Relaxed structures from a DFT study of an extra O atom in amorphous Ti60Ni40

They can include metastable forms, forms that only their symmetry keeps from distorting, and reference structures, such as a clean host or a free molecule. Many lattices were held, and may come from another functional. Learned potentials proposed many of the starting structures, and made any amorphous part.

A cell of the glass with one added O atom (40 Ni, 1 O and 60 Ti atoms), relaxed in r2SCAN:
101
Lattice="11.1372 -0.1188 0.293 -0.1217 11.3983 0.036 0.2912 0.0345 11.2506" pbc="T T T"
Ti 7.035 0.471 0.294
Ti 0.368 6.493 0.442
Ni 4.704 5.982 0.466
Ti 6.24 7.938 0.648
Ti 0.931 2.679 0.74
Ti 4.494 10.35 0.721
Ti 2.827 4.616 0.803
Ti 2.983 7.617 1.249
Ti 0.554 9.224 1.317
Ni 8.791 5.793 1.379
Ti 8.993 8.119 1.483
Ni 5.092 3.703 1.741
Ni 0.629 0.412 1.752
Ti 3.394 1.629 1.788
Ti 7.908 2.945 1.889
Ni 2.559 10.382 2.009
Ti 9.22 10.855 2.072
Ni 5.758 1.283 2.175
O 1.198 7.49 2.243
Ni 6.758 9.991 2.231
Ni 6.515 5.533 2.348
Ti 10.445 4.44 2.392
Ni 9.931 1.797 2.506
Ni 4.531 8.754 2.75
Ti 4.344 5.854 3.095
Ni 2.974 3.541 3.216
Ti 1.645 5.698 3.208
Ti 10.437 7.148 3.361
Ti 6.684 7.698 3.488
Ti 7.534 0.641 3.737
Ti 0.609 2.761 3.694
Ti 4.343 11.006 3.684
Ti 8.286 5.244 3.807
Ni 10.906 9.764 3.771
Ti 1.779 0.3 3.881
Ti 5.986 3.283 3.968
Ti 1.925 8.64 3.976
Ni 8.988 3 4.282
Ti 8.691 9.35 4.479
Ni 6.224 9.89 4.645
Ti 10.061 0.48 4.885
Ti 4.277 7.925 5.042
Ti 3.533 2.094 5.203
Ni 3.82 4.729 5.206
Ti 10.747 5.091 5.203
Ni 5.686 0.891 5.332
Ti 6.037 5.791 5.503
Ni 8.698 6.95 5.46
Ni 1.638 3.871 5.595
Ni 11.132 7.745 5.635
Ni 0.536 10.295 5.732
Ti 7.731 2.087 6.237
Ti 2.147 6.219 6.216
Ni 10.386 2.751 6.285
Ti 2.903 10.627 6.25
Ni 5.408 3.277 6.357
Ti 1.216 1.53 6.455
Ti 8.445 4.455 6.505
Ti 6.915 8.329 6.515
Ti 7.545 10.99 6.687
Ni 5.133 10.082 6.762
Ti 9.7 9.301 7.106
Ni 10.147 0.466 7.33
Ni 4.587 5.512 7.458
Ti 1.494 8.365 7.468
Ti 9.993 6.654 7.558
Ti 4.354 7.92 7.617
Ti 5.144 1.086 7.715
Ti 0.242 4.42 7.704
Ni 7.403 6.317 7.654
Ti 3.177 3.529 7.904
Ni 2.778 0.964 8.368
Ti 6.447 3.836 8.412
Ti 0.681 10.712 8.378
Ti 9.211 2.39 8.563
Ni 8.053 8.613 8.818
Ni 8.663 4.757 9.042
Ti 3.335 9.998 8.991
Ni 7.034 1.123 9.061
Ni 0.499 6.476 9.096
Ti 0.668 2.084 9.154
Ti 6.156 9.966 9.253
Ti 8.944 10.966 9.339
Ti 2.889 6.538 9.528
Ti 5.971 6.671 9.457
Ni 4.49 4.562 9.776
Ni 1.721 4.414 9.896
Ti 10.598 8.557 10.028
Ni 4.693 0.518 10.12
Ti 8.798 6.796 10.21
Ni 3.084 2.478 10.336
Ni 4.491 8.282 10.385
Ni 1.798 8.733 10.36
Ni 7.956 2.773 10.581
Ti 10.302 4.13 10.72
Ti 2.233 0.185 10.897
Ti 5.456 2.629 10.897
Ni 8.193 9.634 11.188
Ni 10.921 10.626 11.179
Ti 10.034 1.415 11.329
Ti 7.217 4.93 11.283

A cell of the glass after its guest was taken out (40 Ni and 60 Ti atoms), relaxed in r2SCAN:
100
Lattice="11.1372 -0.1188 0.293 -0.1217 11.3983 0.036 0.2912 0.0345 11.2506" pbc="T T T"
Ti 0.192 6.491 0.202
Ti 0.808 2.523 0.629
Ni 4.606 6.17 0.568
Ti 6.373 7.981 0.571
Ti 4.311 10.189 0.634
Ti 6.713 0.412 0.725
Ti 2.727 4.577 0.858
Ti 0.498 9.218 1.074
Ni 8.863 5.674 1.313
Ti 2.625 7.471 1.302
Ti 8.986 8.002 1.479
Ti 3.322 1.463 1.641
Ni 5.105 3.871 1.672
Ni 0.634 0.398 1.809
Ti 7.869 3.04 1.903
Ni 2.439 10.254 2.064
Ti 9.249 10.793 2.091
Ni 6.883 9.831 2.264
Ni 9.957 1.881 2.428
Ti 10.582 4.429 2.411
Ni 6.553 5.656 2.357
Ni 4.443 8.552 2.521
Ni 5.498 1.622 2.643
Ti 4.331 5.874 3.112
Ni 3.253 3.399 3.212
Ti 10.681 7.132 3.246
Ti 1.746 5.611 3.414
Ti 6.595 7.771 3.55
Ti 0.827 2.757 3.644
Ni 11.066 9.674 3.642
Ti 4.51 10.736 3.59
Ti 7.551 0.681 3.656
Ti 8.377 5.386 3.766
Ti 1.867 0.241 3.908
Ti 6.084 3.507 4.041
Ti 2.009 8.614 4.08
Ni 9.054 3.078 4.23
Ti 8.848 9.28 4.473
Ti 10.13 0.544 4.73
Ni 6.427 9.99 4.733
Ti 4.304 7.956 5.105
Ti 10.779 5.042 5.184
Ni 5.702 0.913 5.285
Ti 3.6 2.106 5.254
Ni 3.839 4.737 5.252
Ti 6.028 5.865 5.535
Ni 8.72 6.982 5.46
Ni 11.159 7.713 5.585
Ni 1.645 3.848 5.706
Ni 0.497 10.296 5.664
Ti 7.79 2.112 6.124
Ni 10.403 2.75 6.25
Ti 2.99 10.639 6.211
Ti 1.202 1.484 6.388
Ni 5.437 3.289 6.402
Ti 2.183 6.173 6.382
Ti 8.411 4.493 6.482
Ti 6.954 8.359 6.543
Ti 7.548 11.058 6.734
Ni 5.189 10.13 6.785
Ni 10.092 0.447 7.197
Ti 9.705 9.296 7.154
Ti 1.533 8.393 7.403
Ni 4.607 5.522 7.528
Ti 10.024 6.659 7.505
Ti 0.197 4.387 7.727
Ni 7.41 6.349 7.684
Ti 4.378 7.947 7.694
Ti 5.198 1.115 7.762
Ti 3.2 3.541 7.96
Ni 2.779 1.007 8.319
Ti 0.665 10.709 8.289
Ti 6.395 3.874 8.437
Ti 9.157 2.369 8.51
Ni 8.007 8.629 8.879
Ti 3.329 10.051 8.924
Ni 8.596 4.713 9.047
Ni 0.521 6.496 8.997
Ti 0.557 1.998 9.145
Ni 7.037 1.049 9.257
Ti 6.154 9.997 9.316
Ti 8.941 11.002 9.3
Ti 2.892 6.478 9.548
Ti 5.971 6.719 9.504
Ni 1.652 4.381 9.913
Ni 4.503 4.596 9.919
Ti 10.572 8.65 9.972
Ti 8.851 6.761 10.129
Ni 4.648 0.52 10.167
Ni 1.793 8.629 10.193
Ni 3.042 2.47 10.325
Ni 4.404 8.287 10.44
Ni 7.864 2.84 10.594
Ti 10.245 4.026 10.721
Ti 2.199 0.128 10.8
Ti 5.437 2.611 10.94
Ni 10.868 10.815 11.115
Ni 8.332 9.778 11.248
Ti 9.682 1.387 11.34
Ti 7.153 5.023 11.3

A cell of the glass after its guest was taken out (40 Ni and 60 Ti atoms), relaxed in r2SCAN:
100
Lattice="11.1372 -0.1188 0.293 -0.1217 11.3983 0.036 0.2912 0.0345 11.2506" pbc="T T T"
Ti 6.98 0.424 0.324
Ti 0.292 6.497 0.288
Ni 4.664 6.058 0.509
Ti 6.279 7.984 0.615
Ti 0.924 2.629 0.726
Ti 4.434 10.35 0.746
Ti 2.773 4.664 0.818
Ti 0.542 9.206 1.226
Ni 8.817 5.695 1.343
Ti 2.868 7.624 1.288
Ti 9.013 8.024 1.481
Ni 0.623 0.389 1.76
Ti 3.388 1.629 1.818
Ni 5.04 3.733 1.755
Ti 7.914 2.961 1.868
Ni 2.501 10.328 2.062
Ti 9.237 10.811 2.075
Ni 5.745 1.31 2.223
Ni 6.764 9.977 2.228
Ti 10.549 4.471 2.412
Ni 6.516 5.544 2.351
Ni 9.932 1.806 2.476
Ni 4.51 8.752 2.743
Ti 4.327 5.887 3.094
Ni 2.888 3.57 3.215
Ti 1.69 5.788 3.342
Ti 10.539 7.125 3.297
Ti 6.662 7.707 3.491
Ti 7.56 0.641 3.73
Ti 0.569 2.75 3.72
Ni 11 9.678 3.724
Ti 4.36 10.979 3.698
Ti 8.328 5.259 3.777
Ti 1.79 0.325 3.892
Ti 6.025 3.308 3.958
Ti 1.987 8.684 4.088
Ni 9.001 3.005 4.264
Ti 8.752 9.309 4.466
Ni 6.268 9.895 4.654
Ti 10.079 0.441 4.858
Ti 4.301 7.908 5.075
Ti 3.543 2.12 5.184
Ni 3.814 4.743 5.202
Ti 10.76 5.102 5.215
Ni 5.698 0.915 5.313
Ni 8.706 6.948 5.445
Ti 6.047 5.788 5.49
Ni 1.633 3.875 5.625
Ni 11.163 7.718 5.593
Ni 0.533 10.294 5.718
Ti 7.754 2.093 6.219
Ni 10.377 2.752 6.28
Ni 5.414 3.29 6.35
Ti 2.178 6.186 6.327
Ti 2.921 10.685 6.266
Ti 1.207 1.539 6.449
Ti 8.445 4.462 6.503
Ti 6.932 8.324 6.516
Ti 7.548 10.993 6.666
Ni 5.142 10.088 6.751
Ti 9.71 9.298 7.114
Ni 10.133 0.469 7.303
Ti 1.515 8.38 7.44
Ni 4.606 5.522 7.466
Ti 9.995 6.664 7.535
Ti 4.366 7.942 7.646
Ti 5.158 1.096 7.708
Ti 0.216 4.404 7.721
Ni 7.391 6.31 7.657
Ti 3.19 3.534 7.918
Ni 2.781 0.987 8.368
Ti 6.424 3.829 8.422
Ti 0.676 10.717 8.355
Ti 9.199 2.377 8.567
Ni 8.021 8.605 8.83
Ni 8.635 4.731 9.044
Ni 0.523 6.488 9.032
Ti 3.326 10.015 8.988
Ni 7.032 1.107 9.087
Ti 0.65 2.058 9.168
Ti 6.144 9.976 9.264
Ti 8.931 10.964 9.315
Ti 2.903 6.54 9.536
Ti 5.961 6.691 9.471
Ni 4.489 4.574 9.821
Ni 1.706 4.409 9.887
Ti 10.573 8.579 9.976
Ni 4.689 0.521 10.129
Ti 8.803 6.77 10.176
Ni 3.079 2.484 10.342
Ni 1.768 8.688 10.294
Ni 4.459 8.307 10.424
Ni 7.931 2.777 10.592
Ti 10.284 4.079 10.733
Ti 2.241 0.175 10.894
Ti 5.447 2.624 10.927
Ni 10.927 10.645 11.143
Ni 8.293 9.65 11.214
Ti 9.973 1.379 11.328
Ti 7.168 4.951 11.284

A cell of the glass with one added O atom (40 Ni, 1 O and 60 Ti atoms), relaxed in r2SCAN:
101
Lattice="11.1372 -0.1188 0.293 -0.1217 11.3983 0.036 0.2912 0.0345 11.2506" pbc="T T T"
Ti 7.004 0.479 0.318
Ti 0.296 6.478 0.316
Ni 4.663 6.032 0.484
Ti 6.26 7.959 0.627
Ti 0.933 2.652 0.743
Ti 4.471 10.376 0.733
Ti 2.792 4.639 0.822
Ti 0.571 9.197 1.2
Ti 2.881 7.614 1.292
Ni 8.777 5.759 1.366
Ti 9.041 8.085 1.458
Ni 0.638 0.393 1.782
Ti 3.396 1.598 1.825
Ni 5.056 3.705 1.762
Ti 7.912 2.965 1.878
Ni 2.523 10.292 2.06
Ti 9.241 10.831 2.078
Ni 5.76 1.285 2.224
Ni 6.769 10.007 2.229
Ti 10.502 4.462 2.403
Ni 6.515 5.501 2.36
Ni 9.955 1.818 2.478
Ni 4.542 8.748 2.672
Ti 4.341 5.88 3.082
Ni 2.971 3.539 3.234
Ti 1.667 5.71 3.275
Ti 10.518 7.121 3.283
Ti 6.776 7.692 3.452
Ti 7.58 0.656 3.732
Ti 0.637 2.756 3.711
Ni 11.011 9.677 3.687
Ti 4.379 10.952 3.703
Ti 8.324 5.225 3.792
Ti 1.808 0.259 3.904
Ti 6.001 3.295 3.977
Ti 1.948 8.633 4.132
Ni 9.022 2.997 4.276
Ti 8.797 9.322 4.511
Ni 6.316 9.917 4.648
Ti 10.115 0.47 4.842
Ti 4.461 7.988 4.944
Ti 3.551 2.074 5.225
Ni 3.848 4.708 5.204
Ti 10.794 5.128 5.224
Ni 5.725 0.909 5.316
Ni 8.635 6.929 5.435
Ti 6.057 5.812 5.474
Ni 1.665 3.864 5.631
Ni 11.005 7.774 5.559
Ni 0.42 10.32 5.729
O 2.814 8.273 6.083
Ti 7.756 2.101 6.239
Ti 2.243 6.225 6.22
Ni 10.41 2.75 6.282
Ti 2.898 10.49 6.264
Ti 1.224 1.493 6.431
Ni 5.422 3.281 6.368
Ti 8.462 4.439 6.501
Ti 6.891 8.344 6.541
Ni 5.181 10.157 6.746
Ti 7.586 11.018 6.705
Ti 9.672 9.287 7.208
Ni 10.119 0.483 7.314
Ni 4.641 5.561 7.47
Ti 9.927 6.645 7.515
Ti 1.304 8.329 7.503
Ni 7.364 6.295 7.644
Ti 4.236 7.982 7.62
Ti 5.149 1.095 7.719
Ti 0.247 4.432 7.69
Ti 3.201 3.567 7.895
Ni 2.773 0.973 8.334
Ti 6.442 3.835 8.431
Ti 0.645 10.746 8.377
Ti 9.222 2.394 8.576
Ni 7.99 8.589 8.87
Ni 8.653 4.748 9.042
Ni 7.027 1.138 9.079
Ni 0.464 6.462 9.074
Ti 3.327 10.069 9.068
Ti 0.681 2.083 9.154
Ti 6.122 9.969 9.229
Ti 8.909 10.986 9.352
Ti 2.883 6.506 9.513
Ti 5.948 6.706 9.46
Ni 4.488 4.575 9.806
Ni 1.7 4.408 9.905
Ti 10.54 8.598 10.005
Ni 4.697 0.54 10.129
Ti 8.797 6.766 10.198
Ni 3.077 2.483 10.319
Ni 1.762 8.655 10.256
Ni 4.439 8.298 10.409
Ni 7.937 2.787 10.595
Ti 10.288 4.083 10.728
Ti 2.226 0.201 10.916
Ti 5.431 2.642 10.935
Ni 8.214 9.658 11.212
Ni 10.912 10.657 11.169
Ti 10.003 1.407 11.328
Ti 7.163 4.942 11.279

A cell of the glass with one added O atom (40 Ni, 1 O and 60 Ti atoms), relaxed in r2SCAN:
101
Lattice="11.0849 0.1076 0.2985 0.1079 11.3966 0.0946 0.3033 0.095 11.3485" pbc="T T T"
Ti 4.676 6.073 0.224
Ni 1.052 10.255 0.219
Ti 8.399 4.717 0.332
Ni 1.039 2.783 0.436
Ti 6.741 10.343 0.354
Ti 2.409 0.703 0.669
Ti 3.604 3.32 0.829
Ti 1.797 5.668 0.766
Ni 5.377 8.372 0.936
Ni 7.129 6.587 1.072
Ti 10.174 6.592 1.547
Ti 10.657 1.044 1.685
Ti 5.543 1.232 1.691
Ni 8.21 2.687 1.831
Ni 3.349 7.367 1.891
Ti 1.191 8.361 1.909
Ti 8.2 8.465 1.929
Ti 10.41 4.001 2.034
Ti 6.029 4.251 1.968
Ni 10.214 9.755 2.183
Ti 3.902 9.881 2.227
Ni 3.761 5.144 2.533
Ti 8.117 11.473 2.503
Ni 1.39 10.713 2.629
Ni 6.235 9.855 2.819
Ni 3.159 0.915 2.993
Ti 1.77 3.128 2.972
Ti 5.715 7.216 3.114
Ni 4.484 2.85 3.314
Ti 8.179 5.496 3.29
Ti 1.325 5.964 3.502
Ni 0.859 1.191 3.997
Ti 7.087 2.656 3.98
Ni 10.401 5.108 4.164
Ti 9.824 2.509 4.329
Ti 3.223 7.682 4.28
Ti 9.899 7.671 4.33
Ni 1.065 8.611 4.345
Ti 5.31 0.267 4.357
Ni 5.932 4.912 4.374
Ti 10.36 10.762 4.369
Ni 8.279 0.595 4.838
Ti 3.499 4.551 4.789
Ti 7.571 9.376 4.778
Ti 2.54 10.618 4.818
Ni 4.839 9.277 4.871
Ni 7.466 6.842 5.309
Ti 2.85 1.84 5.548
Ni 5.236 2.685 5.548
Ti 0.879 3.823 5.61
Ti 5.143 6.765 5.998
Ti 9.036 4.935 6.212
O 10.068 3.031 6.337
Ti 0.247 6.571 6.261
Ni 2.599 6.285 6.413
Ni 6.431 0.47 6.46
Ti 10.946 1.11 6.582
Ti 11.296 9.489 6.685
Ti 8.125 2.294 6.774
Ti 6.284 4.367 6.838
Ni 4.245 11.002 6.785
Ti 3.063 8.732 6.927
Ti 8.667 10.802 7.046
Ti 6.091 9.232 7.066
Ti 8.723 7.911 7.197
Ni 1.838 11.141 7.26
Ti 3.471 4.295 7.391
Ti 4.777 1.934 7.717
Ni 1.753 2.204 7.661
Ni 7.04 6.475 7.883
Ni 1.249 4.732 8.076
Ti 10.513 3.267 8.364
Ni 10.01 5.964 8.514
Ti 4.548 6.797 8.649
Ni 10.609 10.844 8.628
Ni 10.569 8.454 8.832
Ni 4.359 9.353 8.847
Ni 9.151 1.303 8.871
Ni 6.861 2.28 8.9
Ti 1.498 6.968 8.919
Ti 8.186 4.304 8.988
Ti 6.386 11.173 8.975
Ti 3.205 0.193 9.124
Ti 1.49 9.676 9.253
Ni 8.372 9.752 9.326
Ti 5.213 4.138 9.472
Ti 0.508 0.967 9.717
Ti 2.577 2.972 9.762
Ti 6.442 8.329 9.918
Ni 3.021 5.369 9.966
Ni 6.899 5.889 10.191
Ti 9.158 7.362 10.401
Ti 5.046 1.488 10.552
Ti 11.207 5 10.63
Ni 0.493 7.999 10.924
Ti 3.379 8.398 10.929
Ti 8.088 1.441 11.065
Ni 10.148 2.775 11.051
Ti 9.994 10.275 11.107
Ni 4.72 10.471 11.092
Ni 6.635 3.408 11.223

A cell of the glass after its guest was taken out (40 Ni and 60 Ti atoms), relaxed in r2SCAN:
100
Lattice="11.0849 0.1076 0.2985 0.1079 11.3966 0.0946 0.3033 0.095 11.3485" pbc="T T T"
Ti 4.684 6.062 0.219
Ni 1.056 10.249 0.23
Ti 8.401 4.708 0.316
Ni 1.046 2.781 0.432
Ti 6.745 10.324 0.357
Ti 2.411 0.699 0.677
Ti 3.613 3.306 0.831
Ti 1.799 5.642 0.779
Ni 5.367 8.366 0.935
Ni 7.127 6.582 1.055
Ti 10.176 6.586 1.56
Ti 10.652 1.032 1.676
Ti 5.553 1.23 1.688
Ni 8.211 2.677 1.808
Ni 3.335 7.36 1.889
Ti 1.179 8.354 1.915
Ti 10.425 4.008 2.034
Ti 6.03 4.247 1.957
Ti 8.178 8.44 1.984
Ni 10.201 9.747 2.184
Ti 3.897 9.875 2.227
Ni 3.756 5.145 2.539
Ti 8.119 11.481 2.502
Ni 1.382 10.717 2.643
Ni 6.227 9.863 2.821
Ni 3.169 0.908 2.998
Ti 1.767 3.114 2.973
Ti 5.683 7.21 3.106
Ni 4.49 2.851 3.313
Ti 8.179 5.507 3.265
Ti 1.269 5.949 3.485
Ni 0.88 1.185 4.038
Ti 7.099 2.67 3.97
Ti 9.862 2.463 4.284
Ni 10.393 5.009 4.255
Ti 3.189 7.67 4.277
Ti 9.89 7.658 4.34
Ti 5.327 0.273 4.373
Ni 5.937 4.929 4.373
Ni 1.045 8.617 4.353
Ti 10.348 10.75 4.372
Ni 8.29 0.62 4.848
Ti 3.48 4.553 4.787
Ti 7.579 9.416 4.784
Ti 2.564 10.602 4.82
Ni 4.832 9.263 4.872
Ni 7.437 6.914 5.271
Ti 2.864 1.843 5.544
Ni 5.237 2.704 5.547
Ti 0.855 3.813 5.629
Ti 5.118 6.768 5.998
Ti 8.945 5.069 6.17
Ti 0.253 6.598 6.266
Ni 2.6 6.288 6.416
Ni 6.445 0.537 6.486
Ti 10.967 1.089 6.6
Ti 8.175 2.374 6.736
Ti 11.283 9.504 6.693
Ni 4.258 11.005 6.788
Ti 6.256 4.376 6.862
Ti 3.051 8.734 6.934
Ti 6.086 9.242 7.06
Ti 8.65 10.851 7.06
Ti 8.725 7.954 7.2
Ni 1.849 11.139 7.263
Ti 3.479 4.301 7.397
Ti 4.758 1.934 7.728
Ni 1.758 2.204 7.65
Ni 7.034 6.509 7.867
Ni 1.259 4.733 8.064
Ti 10.563 3.271 8.388
Ni 10.018 5.97 8.507
Ni 10.591 10.839 8.644
Ti 4.545 6.788 8.656
Ni 9.184 1.358 8.798
Ni 10.576 8.455 8.846
Ni 4.359 9.347 8.848
Ni 6.871 2.258 8.858
Ti 8.218 4.292 8.933
Ti 1.503 6.964 8.927
Ti 6.364 11.16 8.985
Ti 3.194 0.189 9.134
Ti 1.492 9.67 9.265
Ni 8.366 9.759 9.335
Ti 5.224 4.12 9.482
Ti 0.503 0.95 9.723
Ti 2.579 2.967 9.758
Ti 6.447 8.312 9.914
Ni 3.025 5.36 9.97
Ni 6.907 5.867 10.162
Ti 9.161 7.351 10.399
Ti 5.054 1.473 10.552
Ti 11.21 5.006 10.633
Ni 0.5 7.986 10.929
Ti 3.382 8.383 10.935
Ti 8.106 1.407 11.029
Ni 10.156 2.77 11.053
Ti 10.001 10.245 11.117
Ni 4.718 10.462 11.095
Ni 6.662 3.378 11.213

A cell of the glass with one added O atom (40 Ni, 1 O and 60 Ti atoms), relaxed in r2SCAN:
101
Lattice="11.0849 0.1076 0.2985 0.1079 11.3966 0.0946 0.3033 0.095 11.3485" pbc="T T T"
Ni 0.851 10.248 0.18
O 5.411 2.702 0.331
Ti 8.38 4.761 0.274
Ti 4.567 6.163 0.307
Ni 1.007 2.838 0.415
Ti 6.859 10.552 0.354
Ti 2.308 0.628 0.629
Ti 1.734 5.724 0.745
Ti 3.471 3.327 0.925
Ni 7.06 6.639 0.942
Ni 5.357 8.471 1.029
Ti 10.065 6.703 1.404
Ti 6.05 4.137 1.617
Ti 5.341 1.183 1.767
Ti 10.712 1.234 1.876
Ni 8.343 2.749 1.919
Ni 3.234 7.447 1.908
Ti 0.971 8.445 1.921
Ti 10.466 4.144 1.993
Ti 8.077 8.478 2
Ni 9.95 10.057 2.073
Ti 3.834 9.917 2.28
Ti 7.9 0.326 2.547
Ni 3.795 5.197 2.585
Ni 1.304 10.764 2.633
Ni 6.185 9.993 2.805
Ni 3.098 0.947 3.023
Ti 1.664 3.111 3.063
Ti 5.657 7.165 3.06
Ti 8.144 5.517 3.153
Ni 4.466 2.9 3.389
Ti 1.296 5.947 3.454
Ti 6.977 2.806 4.007
Ni 0.831 1.16 4.16
Ni 10.375 5.099 4.238
Ti 9.896 7.691 4.213
Ti 9.829 2.592 4.303
Ni 5.863 4.962 4.279
Ti 3.204 7.666 4.277
Ni 1.084 8.636 4.331
Ti 10.284 10.727 4.39
Ti 5.281 0.361 4.462
Ti 7.536 9.498 4.723
Ti 3.429 4.549 4.834
Ti 2.589 10.61 4.82
Ni 8.277 0.728 4.879
Ni 4.863 9.268 4.882
Ni 7.402 7 5.131
Ti 2.842 1.867 5.591
Ni 5.166 2.861 5.677
Ti 0.776 3.85 5.696
Ti 5.131 6.739 5.971
Ti 8.882 5.188 6.106
Ti 0.364 6.682 6.168
Ni 2.669 6.27 6.427
Ni 6.425 0.696 6.556
Ti 10.873 1.13 6.645
Ti 11.319 9.577 6.647
Ti 8.211 2.473 6.739
Ni 4.312 10.958 6.829
Ti 3.111 8.746 6.9
Ti 8.863 8.092 6.964
Ti 8.56 10.94 7.018
Ti 6.238 4.454 7.064
Ti 6.133 9.166 7.109
Ni 1.837 11.185 7.196
Ti 3.532 4.379 7.575
Ni 1.706 2.207 7.675
Ti 4.638 1.902 7.806
Ni 7.301 6.643 7.862
Ni 1.273 4.713 8.046
Ni 10.042 5.874 8.275
Ti 10.541 3.225 8.477
Ti 4.811 6.673 8.648
Ni 10.488 10.733 8.594
Ni 6.801 2.205 8.716
Ni 10.718 8.289 8.707
Ti 1.799 6.94 8.818
Ni 4.338 9.223 8.9
Ni 9.104 1.307 9.042
Ti 8.232 4.286 8.956
Ti 6.349 11.149 9.003
Ni 8.332 9.507 9.088
Ti 1.452 9.648 9.175
Ti 3.225 11.466 9.218
Ti 0.383 0.88 9.731
Ti 2.529 2.908 9.773
Ti 5.387 3.981 9.935
Ni 3.096 5.293 10.022
Ni 6.81 5.889 10.091
Ti 9.055 7.187 10.106
Ti 6.407 8.43 10.141
Ti 4.815 1.388 10.532
Ti 11.209 5.119 10.533
Ni 0.626 7.867 10.782
Ti 9.982 9.769 10.903
Ti 7.593 2.106 11.043
Ni 10.062 2.854 11.029
Ti 3.255 8.554 11.021
Ni 4.772 10.474 11.154
Ni 9.423 0.536 11.582

A cell of the glass with one added O atom (40 Ni, 1 O and 60 Ti atoms), relaxed in r2SCAN:
101
Lattice="11.3532 0.3264 0.0299 0.3239 11.2988 -0.0585 0.0262 -0.0617 11.1392" pbc="T T T"
Ni 0.948 1.806 0.107
Ni 6.98 11.242 0.053
Ti 5.491 4.051 0.245
Ti 2.489 3.771 0.487
Ti 4.26 1.637 0.745
Ni 3.888 5.966 0.667
Ni 8.732 6.723 0.751
Ti 1.942 8.024 0.846
Ti 11.482 10.894 0.752
Ni 4.525 8.266 1.078
Ti 10.094 2.481 1.227
Ti 7.464 9.009 1.396
Ti 5.164 10.396 1.396
Ni 9.115 10.876 1.435
Ti 7.119 2.132 1.532
Ni 0.298 6 1.506
O 3.225 0.207 1.82
Ni 7.275 4.826 1.768
Ti 10.302 8.414 1.801
Ni 0.688 3.549 2.134
Ti 1.507 1.248 2.302
Ti 9.787 5.076 2.388
Ti 5.429 6.281 2.505
Ti 2.457 5.629 2.597
Ti 4.615 3.551 2.733
Ti 2.634 9.867 2.723
Ni 1.052 7.658 3.099
Ti 8.063 7.039 3.174
Ti 9.092 0.989 3.388
Ni 8.509 3.304 3.358
Ti 6.949 11.106 3.406
Ni 3.53 7.674 3.483
Ti 5.849 8.798 3.527
Ti 3.991 0.906 3.695
Ni 6.414 2.103 3.844
Ni 8.741 9.319 3.753
Ti 11.215 10.263 3.827
Ni 0.396 5.143 3.929
Ti 10.811 3.104 4.332
Ti 2.262 3.213 4.362
Ti 6.784 4.754 4.504
Ni 4.116 5.197 4.592
Ti 10.502 7.362 4.738
Ti 1.503 0.554 4.789
Ni 1.745 9.052 4.921
Ni 9.247 5.126 5.075
Ti 3.954 9.994 5.188
Ni 4.812 2.982 5.324
Ti 2.089 6.62 5.342
Ni 8.405 11.386 5.414
Ni 10.459 0.922 5.481
Ti 5.071 7.235 5.476
Ni 6.849 9.558 5.648
Ti 7.952 2.41 5.728
Ni 5.687 0.616 5.907
Ti 7.808 7.313 5.872
Ti 9.577 9.576 6.16
Ti 0.203 4.732 6.405
Ti 3.488 1.113 6.725
Ni 5.765 4.954 6.672
Ni 0.405 8.052 6.674
Ni 9.969 3.206 6.875
Ti 3.065 4.106 6.921
Ti 0.842 2.023 6.969
Ti 1.277 10.415 7.029
Ni 2.795 8.458 7.148
Ti 8.196 4.811 7.399
Ni 3.949 6.404 7.366
Ti 5.213 9.433 7.446
Ti 9.649 0.753 7.649
Ti 5.789 2.633 7.645
Ti 9.942 7.293 7.747
Ni 7.867 8.739 7.998
Ti 7.456 11.139 7.997
Ti 1.57 6.447 8.185
Ti 6.165 6.931 8.257
Ni 8.154 2.548 8.467
Ni 10.209 9.855 8.509
Ni 3.155 10.368 8.579
Ni 10.34 5.002 8.754
Ti 1.342 3.934 8.995
Ni 6.47 4.493 9.187
Ti 2.265 1.416 9.288
Ti 4.823 0.343 9.45
Ti 10.634 2.594 9.434
Ni 4.151 2.847 9.428
Ti 3.96 5.207 9.449
Ni 8.294 6.452 9.397
Ni 0.176 -0.022 9.463
Ti 0.896 8.802 9.523
Ti 3.723 7.997 9.655
Ti 6.129 9.191 10.015
Ni 6.526 2.076 10.124
Ti 8.896 8.945 10.286
Ti 8.772 0.791 10.445
Ti 10.74 6.717 10.415
Ti 8.486 4.198 10.647
Ni 1.792 5.961 10.602
Ti 2.818 10.56 11.044
Ni 11.191 4.422 11.12
Ti 6.433 6.678 11.075
